Computed values

Crystal	Case	Method	Remark	Oxygen-17 quadrupolar coupling C_Q [MHz]	Quadrupolar asymmetry
amorphous InGaZnO4 (a-InGaZnO4)	O atom (of a hydroxyl; neighbours Zn at 2.00 Å (which has 4 O), In at 2.17 Å (3 O); H at 0.976 Å; 0.98 Å from the defect) at interstitial H (charge -1; as a hydroxyl; nearest metals In at 2.6 Å, Zn at 2.6 Å, Ga at 2.7 Å, Ga at 2.8 Å and In at 3.0 Å)	r2SCAN	such values missed their lab check; a learned potential made the glass; metals trap two of the electrons, and in HSE06 such forms are almost never as stable as charge +1; includes a lasting rearrangement of the glass	6.69	0.70